Simulation summary

1. the gas-phase dissociation Ru(CO)(tBu-dad)⁺ (rearranged) → Ru(CO) + tBu-dad⁺, tBu-dad: 1,4-di-tert-butyl-1,4-diazabutadiene: ωB97M-V//ωB97X-D3(BJ) (remark: not checked against measurements) dissociation energy at 0 K 5.07 eV
2. gas-phase dissociation TaCl4(NMe2)⁺ → TaCl4 + NMe2⁺ (rearranged): ωB97M-V//ωB97X-D3(BJ) (remark: not checked against measurements) dissociation energy at 0 K 0.35 eV
3. the gas-phase dissociation SnH3(hmds)⁻ → SnH3⁻ + hmds, hmds: bis(trimethylsilyl)amido: ωB97M-V//ωB97X-D3(BJ) (remark: not checked against measurements) dissociation energy at 0 K 1.67 eV
4. gas-phase dissociation SbMe2(NEtMe)⁺ → SbMe(NEtMe) + CH3⁺: ωB97M-V//ωB97X-D3(BJ) (remark: not checked against measurements) dissociation energy at 0 K 5.02 eV
5. gas-phase dissociation Zn(dmp)2⁺ → Zn(dmp)⁺ + dmp, dmp: 3-dimethylaminopropyl: ωB97M-V//ωB97X-D3(BJ) (remark: not checked against measurements) dissociation energy at 0 K 2.46 eV
6. SeCl⁻ + NiPr₂ dissociation channel of gas-phase SeCl(NiPr₂)⁻ (a loose complex of fragments): ωB97M-V//ωB97X-D3(BJ) (remark: not checked against measurements) dissociation energy at 0 K 1.72 eV